compound  symmetry  system  functional  remark  result  measured
WVSiGe3  #38  -  PBEsol  -  resistivity at 300 K 16.5 μΩ cm  -
Li4OBr2  #139  -  LDA  -  calculated smallest direct gap 4.564 eV  -
PtPd3Ge2Si2  #38  -  PBEsol  -  elastic Debye temperature 322.1 K  -
CaB2S4  Cccm  -  r2SCAN+D3(BJ)-ATM  -  mean electron effective mass 0.57 electron masses  -
Al5As2Sb3  I-4m2  -  PBEsol  -  volume 26.7 Å³ per atom  -
Ni5In  #189  -  SevenNet-0 (machine-learned potential)  -  elastic constant C44 55.83 GPa; Poisson's ratio (Hill average) 0.350; longitudinal speed of sound in a polycrystal 4.864 km/s; transverse speed of sound in a polycrystal 2.337 km/s; elastic Debye temperature 339.7 K  -
Ta3Sn  Pm-3n  -2.4% biaxial strain in the (001) plane  r²SCAN  -  density of states within about 0.2 eV of the Fermi level 0.961 states/eV per atom; energy relative to the unstrained cell 22.89 meV/atom; mean in-plane stress, positive in tension -9.206 GPa  -
WTi5C6  #187  -  optB88-vdW  -  density of states within about 0.4 eV of the Fermi level 0.440 states/eV per atom  -
YRuCu  Imma  +2% biaxial strain in the (001) plane, other dimensions held  PET-OMat-S (machine-learned potential)  -  lowest optical phonon at the zone centre (negative if imaginary) 96.66 cm⁻¹  -
SrI2  #189  -  r²SCAN  -  mean electronic relative permittivity 4.155; long-wavelength refractive index (mean over directions) 2.038; birefringence (extraordinary less ordinary index) -0.020  SrI2 (Pbca): refractive index = 2.05 (at 435 nm, Eu-doped)
Ta3Al5  #42  -  HSE06  -  formation energy -0.16 eV per atom  -
CdNbNi2  P4/mmm  on the lattice of CdNbPt2  vdW-DF-C09  -  density of states within about 0.2 eV of the Fermi level 0.782 states/eV per atom  -
In4Bi3Sb  P-43m  -  PBEsol  -  transverse speed of sound in a polycrystal 1.503 km/s; elastic Debye temperature 150.2 K  -
beta-Ga2O3  #12  -  HISS  -  calculated band gap 5.53 eV  band gap = 4.9 eV (direct)
AlGa5N6  #146  -  PET-OMAD-S (machine-learned potential)  without LO-TO splitting  highest zone-center phonon frequency 679 cm⁻¹  -
ScTiPtGa  #99  -  HSE06  -  elastic Debye temperature 333.4 K  -
Li2PbGeTe4  I-42m  -  PBEsol  -  calculated smallest direct gap 0.254 eV  -
Rb2TlI3  Immm  -  PET-OMat-S (machine-learned potential)  without LO-TO splitting  highest zone-center phonon frequency 77 cm⁻¹  -
As4SiS8  F-43m  -  r²SCAN  -  volume 22.2 Å³ per atom  -
ZrN  P-62m  -1.2% biaxial strain in the (0001) plane  r²SCAN  -  lattice constant a 5.409 Å; lattice constant c 3.068 Å; density 6.742 g/cm³; mean distance to the nearest neighbour 2.209 Å; shortest distance from Zr to its first shell of neighbours 2.188 Å; longest distance from Zr to its first shell of neighbours 2.249 Å  unstrained ZrN (B1, Fm-3m): density = 7.3 g/cm³ (X-ray)
HfRu4Pt  #216  on the lattice of HfCo4Pt  HSE06  -  calculated band gap 0.00 eV  -
Hf2RuCu  #225  -1.6% uniaxial strain along [110]  r²SCAN  -  volume 16.8 Å³ per atom  -
CaZnSSe  #25  -  GW (G0W0@HSE06)  -  calculated smallest direct gap 3.507 eV  -
VP  #109  -  r²SCAN  -  lowest optical phonon at the zone centre (negative if imaginary) 230.3 cm⁻¹  -
PtNiGeSi  Pmm2  at 2.5 GPa  PBEsol  -  lowest optical phonon at the zone centre (negative if imaginary) 131.0 cm⁻¹  -
AgCu2SbTe4  #121  +0.75% biaxial strain in the (110) plane  PBEsol  -  lowest optical phonon at the zone centre (negative if imaginary) 40.01 cm⁻¹  -
AgInRuH6  P312  -  HSE06  -  lowest optical phonon at the zone centre (negative if imaginary) 49.26 cm⁻¹  -
BaPbLu4O8  #38  -  MACE-MPA-0 (machine-learned potential)  -  shear modulus (Hill average) 51.26 GPa; Young's modulus (Hill average) 133.6 GPa; highest zone-centre vibration of the computed cell 562.2 cm⁻¹; Poisson's ratio (Hill average) 0.303; longitudinal speed of sound in a polycrystal 4.415 km/s; transverse speed of sound in a polycrystal 2.346 km/s  -
CaGeF6  #225  -  HSE06  -  calculated band gap 8.79 eV  -
Al4BAs3Sb2  #160  at 0.5 GPa  PBEsol  without LO-TO splitting  highest zone-center phonon frequency 604 cm⁻¹  -
Mn2OsC6As6  #162  -  PBEsol  -  formation energy 1.35 eV per atom  -
Cu2InAlS4  I-42m  -4.5% uniaxial strain along [001]  HISS  -  lowest optical phonon at the zone centre (negative if imaginary) 79.40 cm⁻¹  -